{"formula": "low-density a-InGaZnO₄ model with ρ = 4.75 g·cm⁻³", "case": "O atom (neighbours Ga at 1.91 Å (which has 4 O), Zn at 1.95 Å (4 O), In at 2.15 Å (5 O), In at 2.49 Å (5 O); H at 2.24 Å; 2.24 Å from the defect) at interstitial H (charge 0; as H on metal; nearest metals In at 2.3 Å, In at 2.5 Å, In at 2.6 Å, Ga at 2.7 Å and In at 2.8 Å)", "xc": "HSE06 on r2SCAN geometries", "remark": "a learned potential made the glass; the structure isn't a minimum in HSE06; this form is never the stable one in HSE06", "net s spin on the atom (in its PAW sphere) [electrons]": 0.003, "net p spin on the atom (in its PAW sphere) [electrons]": 0.066}